(001)-oriented monoclinic HfO2 after surface hydroxylation (7.6 × 10¹⁴ OH/cm² in bridging sites), O atom (bonded to 2 H, and to Hf of the surface; donating 2 H bonds to O) of intact adsorbed H2O, coverage 0.95 per nm²
functional: PBEsol ΔSCF on r2SCAN+rVV10 geometries
remark: its lab check passed, but had no case like this
O 1s BE (vs. E_vac of the adsorbate-free surface, one-point calibration to experiment): 538.79 eV
O 1s core-level shift with respect to the substrate line: 3.38 eV

hydroxylated monoclinic ZrO2(-111), with 4.5 bridging OH per nm², surface O atom (bonded to H and 3 Zr; donating an H bond to Cl; 0.7 Å below the adsorbate-free surface's top heavy atom) beside intact adsorbed TaCl5, coverage 0.75 per nm²
functional: r2SCAN ΔSCF on r2SCAN+rVV10 geometries
remark: its lab check passed, but had no case like this; a bond of the surface opens
O 1s BE (vs. E_vac of the adsorbate-free surface, one-point calibration to experiment): 536.63 eV
O 1s core-level shift with respect to the substrate line: 1.97 eV
initial-state component of the O 1s binding energy shift with respect to the substrate line: 1.11 eV
final-state contribution to the O 1s core-level shift relative to the substrate peak: 0.86 eV

(101)-oriented α-cristobalite SiO2 with a single-silanol surface concentration of 4.9 × 10¹⁴ cm⁻², O atom (in C5O5W; bonded to C; 3.6 Å above the adsorbate-free surface's top heavy atom; one of 4 alike) of the adsorbed product of the step W(CO)6 → W(CO)5* + CO, coverage 0.61 per nm²
functional: r2SCAN ΔSCF on r2SCAN+rVV10 geometries
remark: its lab check passed, but had no case like this; the product may have lower forms
O 1s BE (vs. E_vac of the adsorbate-free surface, one-point calibration to experiment): 538.78 eV
O 1s core-level shift with respect to the substrate line: 0.81 eV
initial-state component of the O 1s binding energy shift with respect to the substrate line: 1.62 eV
final-state contribution to the O 1s core-level shift relative to the substrate peak: -0.81 eV

amorphous InGaZnO4 with 6.9 OH per nm², surface O atom (bonded to H and Ga, and to Mo of the adsorbate; donating an H bond to O; 1.4 Å below the adsorbate-free surface's top heavy atom) beside the adsorbed product of the step O-MoF5* + H2O → O-MoF4(OH)* + HF (earlier: MoF6 binds at O-H and loses F as HF), coverage 0.86 per nm²
functional: HSE06 ΔSCF on r2SCAN+rVV10 geometries
remark: its lab check passed, but had no case like this; one small patch, and a learned potential made the glass; the surface is metastable, as it has a lower form; the product may have lower forms
O 1s BE (vs. E_vac of the adsorbate-free surface, one-point calibration to experiment): 536.91 eV
O 1s core-level shift with respect to the substrate line: 2.37 eV

hydroxylated α-Al2O3(0001) (5.1 terminal OH/nm², 5.1 bridging OH/nm²), surface O atom (bonded to Al, and to Si of the adsorbate; level with the adsorbate-free surface's top heavy atom) beside the adsorbed product of the step O-H* + SiMe3(NMe2) → O-SiMe3* + HNMe2, coverage 0.73 per nm²
functional: r2SCAN ΔSCF on r2SCAN+rVV10 geometries
remark: its lab check passed, but had no case like this; the product may have lower forms
O 1s BE (vs. E_vac of the adsorbate-free surface, one-point calibration to experiment): 536.05 eV
O 1s core-level shift with respect to the substrate line: -0.47 eV
initial-state component of the O 1s binding energy shift with respect to the substrate line: -0.82 eV
final-state contribution to the O 1s core-level shift relative to the substrate peak: 0.35 eV

clean (0001) surface of hexagonal La2O3, surface O atom (bonded to 4 La; 0.9 Å below the adsorbate-free surface's top heavy atom) beside reacted SiCl4 (split into Cl3Si (on La and O) and Cl (on La)), coverage 0.83 per nm²
functional: r2SCAN ΔSCF on r2SCAN+rVV10 geometries
remark: its lab check passed, but had no case like this; other products may be lower; a little less sure, as it converged slowly
O 1s BE (vs. E_vac of the adsorbate-free surface, one-point calibration to experiment): 532.90 eV

Ir(111)-(2×2)-O (θ = 1/4, fcc sites), O atom (bonded to C and Ti, and to Ir of the surface; one of 3 alike) of intact adsorbed Ti(OMe)4, coverage 0.98 per nm²
functional: RPBE ΔSCF on r2SCAN+rVV10 geometries
remark: its lab check passed, but had no case like this; a bond of the surface opens
binding energy of the O 1s photoemission line (zero at the Fermi level, calibrated using one measured line): 530.83 eV

bare (0001) face of beta-Si3N4, O atom (bonded to N, and to Si of the surface) of intact adsorbed N2O, coverage 0.67 per nm²
functional: PBEsol ΔSCF on r2SCAN+rVV10 geometries
remark: its lab check passed, but had no case like this; the surface is metastable, as it has a lower form; less sure, as electrons probably drifted into a level that the hole pulls down
O 1s BE (vs. E_vac of the adsorbate-free surface, one-point calibration to experiment): 538.81 eV

bare In0.5Ga0.5As (110) substrate, O atom (bonded to H and C, and to Ga of the surface) of intact adsorbed MeOH, coverage 0.69 per nm²
functional: PBEsol ΔSCF on r2SCAN+rVV10 geometries
remark: its lab check passed, but had no case like this; the alloy is an ordered stand-in
O 1s BE (vs. E_vac of the adsorbate-free surface, one-point calibration to experiment): 538.30 eV

clean wz-ZnO(10-10) surface, surface O atom (bonded to 3 Zn, and to Ti of the adsorbate; 1.1 Å below the adsorbate-free surface's top heavy atom; one of 3 alike) beside the adsorbed product of the step TiCl3* → TiCl2* + Cl* (earlier: TiCl4 dissociates at its bond to Cl), coverage 0.75 per nm²
functional: HSE06 ΔSCF on r2SCAN+rVV10 geometries
remark: its lab check passed, but had no case like this; the product may have lower forms
O 1s BE (vs. E_vac of the adsorbate-free surface, one-point calibration to experiment): 535.64 eV
O 1s core-level shift with respect to the substrate line: 0.27 eV

amorphous SiO2 between W(110) electrodes with 1.8 more O per nm², O atom (bonded to 1 Si at 1.64 Å and 2 W at 2.07 to 2.20 Å; 2.5 Å from the defect's centre; 1.6 Å into the amorphous SiO2 from the electrode's outer plane) at a W vacancy (in the electrode's outer plane) in a stack
functional: r2SCAN ΔSCF
remark: atoms' shifts narrowly missed their lab check; one small model of the interface; the stack has a lower, rebuilt form; the oxide's binding energies are probably too high
O 1s CEBE (zero at E_F, scale calibrated to one measured line): 531.44 eV

clean In2O3(111) (bixbyite, space group Ia-3), O atom (bonded to H and C, and to In of the surface; donating an H bond to O) of intact adsorbed iPrOH, coverage 0.56 per nm²
functional: PBEsol ΔSCF on r2SCAN+rVV10 geometries
O 1s BE (vs. E_vac of the adsorbate-free surface, one-point calibration to experiment): 537.91 eV
O 1s core-level shift with respect to the substrate line: 2.80 eV

(0001) face of GaN with three quarters of its outermost gallium atoms bound to OH and the remainder to H2O, surface O atom (bonded to 2 H and Ga; donating 2 H bonds to O; level with the adsorbate-free surface's top heavy atom; one of 2 alike) beside the adsorbed product of the step O-H* + ZnEt2 → O-ZnEt* + C2H6, coverage 0.95 per nm²
functional: PBEsol ΔSCF on r2SCAN+rVV10 geometries
remark: its lab check passed, but had no case like this; the slab has an unscreened polarization field; the surface is metastable, as it has a lower form; the slab's own field lowers the top's lines by roughly 0.2 eV against the substrate's; the product may have lower forms
O 1s BE (vs. E_vac of the adsorbate-free surface, one-point calibration to experiment): 538.05 eV

Mo(110)-(2×1)-O (θ = 1/2, 3-fold hollow sites), O atom (in C4H10O3P; bonded to P, and to 2 Mo of the surface) of reacted BuPO3H2 (split into C4H10O3P (on Mo) and H (on O)), coverage 0.55 per nm²
functional: RPBE ΔSCF on r2SCAN+rVV10 geometries
remark: its lab check passed, but had no case like this; other products may be lower
binding energy of the O 1s photoemission line (zero at the Fermi level, calibrated using one measured line): 531.72 eV

TiN(001)/a-HfO2/TiN(001) stack, O atom (bonded to 2 Hf at 2.03 to 2.17 Å and 1 Ti at 2.15 Å; bonded to the added Ti; 4.3 Å into the amorphous HfO2 from the electrode's outer plane) at Ti on Hf's site (2.1 Å into the amorphous HfO2 from the electrode's outer plane) in a stack
functional: r2SCAN ΔSCF
remark: atoms' shifts narrowly missed their lab check; one small model of the interface; the stack has a lower, rebuilt form; the oxide's binding energies are probably too high
O 1s CEBE (zero at E_F, scale calibrated to one measured line): 531.08 eV

monoclinic HfO2(010) film with Mo(110) top and bottom electrodes and 5.6 × 10¹⁴ cm⁻² of extra oxygen, O atom (bonded to 2 Hf at 2.08 Å and 2 Mo at 2.27 to 2.41 Å; 2.4 Å from the defect's centre; 1.9 Å into the monoclinic HfO2(010) from the electrode's outer plane) at an O vacancy (4.3 Å into the monoclinic HfO2(010) from the electrode's outer plane) in a stack
functional: PBEsol ΔSCF on r2SCAN geometries
remark: atoms' shifts narrowly missed their lab check; one small model of the interface; a lower structure may be missing; the oxide's binding energies are probably too high
O 1s CEBE (zero at E_F, scale calibrated to one measured line): 531.01 eV

TaC(001)/m-HfO2(001)/TaC(001) MIM structure, O atom (bonded to 2 Hf at 1.96 to 1.98 Å with an angle of 107°; 2.3 Å from the defect's centre; 3.4 Å into the monoclinic HfO2(001) from the electrode's outer plane) at an O vacancy (2.1 Å into the monoclinic HfO2(001) from the electrode's outer plane) in a stack
functional: PBEsol ΔSCF on r2SCAN geometries
remark: atoms' shifts narrowly missed their lab check; one small model of the interface; the stack has a lower, rebuilt form; atoms move off their sites; the oxide's binding energies are probably too high
O 1s CEBE (zero at E_F, scale calibrated to one measured line): 530.83 eV

silicon (111) surface with one CH3 bonded to every outermost atom, O atom (in HO2Ru; bonded to Ru) of reacted RuO4 (split into HORu (with H from the slab, on C) and 3 × O (on Si)), coverage 0.87 per nm²
functional: r2SCAN ΔSCF on r2SCAN+rVV10 geometries
remark: its lab check passed, but had no case like this; other products may be lower; less sure, as electrons probably drifted into a level that the hole pulls down
O 1s BE (vs. E_vac of the adsorbate-free surface, one-point calibration to experiment): 533.67 eV

bare rutile TiO2(110), surface O atom (bonded to H and 2 Ti; level with the adsorbate-free surface's top heavy atom) beside the adsorbed product of the step H2O → OH* + H* (H2O dissociates at a bond to H), coverage 0.87 per nm²
functional: HSE06 ΔSCF on r2SCAN+rVV10 geometries
remark: the product may have lower forms
O 1s BE (vs. E_vac of the adsorbate-free surface, one-point calibration to experiment): 537.41 eV
O 1s core-level shift with respect to the substrate line: 1.27 eV

bare InAs (110) substrate, O atom (in CH3O; bonded to C, and to In of the surface) of the adsorbed product of the step MeOH → OMe* + H* (MeOH dissociates at a bond to H), coverage 0.64 per nm²
functional: HSE06 ΔSCF on r2SCAN+rVV10 geometries
remark: its lab check passed, but had no case like this; the product may have lower forms
O 1s BE (vs. E_vac of the adsorbate-free surface, one-point calibration to experiment): 534.35 eV

TaN(001)/a-HfO2/TaN(001) (+4.8 O/nm²), O atom (bonded to 1 Al at 1.78 Å and 2 Hf at 2.03 to 2.15 Å; bonded to the added Al; 1.7 Å into the amorphous HfO2 from the electrode's outer plane) at Al on Ta's site (in the electrode's outer plane) in a stack
functional: PBEsol ΔSCF on r2SCAN geometries
remark: atoms' shifts narrowly missed their lab check; one small model of the interface; the stack has a lower, rebuilt form; the oxide's binding energies are probably too high
O 1s CEBE (zero at E_F, scale calibrated to one measured line): 531.13 eV

bare MgO (100) substrate, surface O atom (bonded to Mg, and to C of the adsorbate; 2.0 Å above the adsorbate-free surface's top heavy atom) beside intact adsorbed Mo(CO)6, coverage 0.71 per nm²
functional: PBEsol ΔSCF on r2SCAN+rVV10 geometries
remark: its lab check passed, but had no case like this; a bond of the surface opens
O 1s BE (vs. E_vac of the adsorbate-free surface, one-point calibration to experiment): 535.92 eV
O 1s core-level shift with respect to the substrate line: 1.88 eV

AlN(0001), with three F for every four top Al atoms, O atom (bonded to C) of intact adsorbed CO, coverage 1.00 per nm²
functional: HSE06 ΔSCF on r2SCAN+rVV10 geometries
remark: its lab check passed, but had no case like this; the slab has an unscreened polarization field; the slab's own field lowers the top's lines by roughly 0.55 eV against the substrate's; a bond of the surface opens; less sure, as electrons probably drifted into a level that the hole pulls down
O 1s BE (vs. E_vac of the adsorbate-free surface, one-point calibration to experiment): 541.91 eV

TiN(111), with a full layer of NH in the places of the next N, O atom (bonded to C) of intact adsorbed CO, coverage 1.08 per nm²
functional: r2SCAN ΔSCF on r2SCAN+rVV10 geometries
remark: its lab check passed, but had no case like this; an idealized termination; a bond of the surface opens; the hole is probably overscreened in this small cell
binding energy of the O 1s photoemission line (zero at the Fermi level, calibrated using one measured line): 533.83 eV

Si0.5Ge0.5(100), with OH on each dimer's Si and H on its Ge, on alternate sides of the row, surface O atom (bonded to Si, and to Zr of the adsorbate; 0.1 Å above the adsorbate-free surface's top heavy atom) beside reacted ZrCp(NMe2)3 (turned into C11H24N3Zr (with H from the slab, on O)), coverage 0.82 per nm²
functional: HSE06 ΔSCF on r2SCAN+rVV10 geometries
remark: its lab check passed, but had no case like this; one random arrangement of the alloy; other products may be lower
O 1s BE (vs. E_vac of the adsorbate-free surface, one-point calibration to experiment): 534.38 eV

bare Pd(111) surface, O atom (bonded to C; O-C 1.14 Å; one of 3 alike) of intact adsorbed Mo(CO)6, coverage 0.95 per nm²
functional: r2SCAN ΔSCF on r2SCAN+rVV10 geometries
remark: its lab check passed, but had no case like this; at best metastable, as a reacted form is lower; a charge-transfer final state, so the main line may lie higher
binding energy of the O 1s photoemission line (zero at the Fermi level, calibrated using one measured line): 532.39 eV

Pt(111)/a-Al2O3/Pt(111), O atom (bonded to 2 Al at 1.66 to 1.70 Å with an angle of 145°; 4.0 Å into the amorphous Al2O3 from the electrode's outer plane) in a stack
functional: r2SCAN ΔSCF
remark: atoms' shifts narrowly missed their lab check; one small model of the interface; the oxide's binding energies are probably too high
O 1s CEBE (zero at E_F, scale calibrated to one measured line): 529.66 eV

bare zinc-blende ZnS(110), O atom (bonded to S and Zn of the surface; O-surface S 1.51 Å, O-surface Zn 1.96 Å; one of 2 alike) of reacted O3 (split into 3 × O (on S and Zn)), coverage 0.82 per nm²
functional: PBEsol ΔSCF on r2SCAN+rVV10 geometries
remark: its lab check passed, but had no case like this; other products may be lower
O 1s BE (vs. E_vac of the adsorbate-free surface, one-point calibration to experiment): 536.63 eV

hydroxylated rutile SnO2(110), with 4.7 terminal OH and 4.7 bridging OH per nm², O atom (in HO2; bonded to O, and to Sn of the surface; accepting an H bond from O) of the adsorbed product of the step OH* + H2O2 → OOH* + H2O, coverage 0.78 per nm²
functional: PBEsol ΔSCF on r2SCAN+rVV10 geometries
remark: its lab check passed, but had no case like this; the product may have lower forms
O 1s BE (vs. E_vac of the adsorbate-free surface, one-point calibration to experiment): 537.32 eV
O 1s core-level shift with respect to the substrate line: 1.38 eV

TaN(001)/a-SiO2/TaN(001) (+4.0 O/nm²), added O atom (bonded to 5 Ta at 2.18 to 2.59 Å; in the electrode's outer plane) at O on N's site (in the electrode's outer plane) in a stack
functional: r2SCAN ΔSCF
remark: atoms' shifts narrowly missed their lab check; one small model of the interface; the oxide's binding energies are probably too high
O 1s CEBE (zero at E_F, scale calibrated to one measured line): 531.17 eV

bare Cu(111) surface, O atom (bonded to C and Si, and to Cu of the surface) of intact adsorbed SiPh(OMe)3, coverage 0.67 per nm²
functional: RPBE ΔSCF on r2SCAN+rVV10 geometries
remark: its lab check passed, but had no case like this
binding energy of the O 1s photoemission line (zero at the Fermi level, calibrated using one measured line): 532.74 eV